Computed values

compound & space group & system & functional & remark & result & experimental value \\
\hline
ordered Ge0.25Si0.75 & P-4m2, no. 115 & - & Boltzmann equation in r²SCAN & - & share of the lattice thermal conductivity that is tunnelling between modes at 300 K by the Boltzmann equation in r2SCAN 0.04 %; ratio of the best direction's lattice thermal conductivity to the worst's at 300 K by the Boltzmann equation in r2SCAN 1.31; lattice thermal conductivity in its worst direction at 300 K by the Boltzmann equation in r2SCAN 70.31 W/(m K); mean width of the phonons, as a share of their frequency, at 300 K by the Boltzmann equation in r2SCAN 0.34 %; mean lattice thermal conductivity in r2SCAN at 300 K 85.0 W/(m K) & Ge0.25Si0.75 (alloy, amorphous): thermal conductivity 0.76 W/(m K) (film, differential 3-omega) \\
Co8GaGe7 & R3, no. 146 & - & DFT (r2SCAN) & - & volume 12.2 Å³/atom & - \\
CsMg4Sb2P & P4/mmm, no. 123 & - & r²SCAN+rVV10 & - & net magnetic moment 0.00 μB/atom & - \\
LaZrO2N & Pnma, no. 62 & - & DFT (r2SCAN) & - & net magnetic moment 0.00 μB/atom & - \\
Co5Al6 & P-3m1, no. 164 & - & DFT (r2SCAN) & - & formation energy -0.45 eV/atom & - \\
YSc2S4 (0 1 0) surface & Cmmm, no. 65 & - & DFT (r2SCAN) & - & surface energy 0.56 J/m2 & - \\
Tl2Te3 & C2/c, no. 15 & temperature: 300 & Boltzmann equation in PBEsol & relaxed again to a volume 8% smaller than its try's & mean width of the phonons, as a share of their frequency, at 300 K by the Boltzmann equation in PBEsol 12.50 % & - \\
Ruddlesden–Popper Sr4V3O10 & - & - & DFT (r2SCAN) & - & least plasma energy over polarisations 0.28 eV; ratio of the second-greatest to the greatest of the three principal plasma energies 1; share of sunlight that a flat surface absorbs 68 %; transmittance of daylight through a film 10 nm thick 93 %; plasmonic quality −ε1/ε2 at 633 nm 0.00; reflectance at 633 nm 11 % & - \\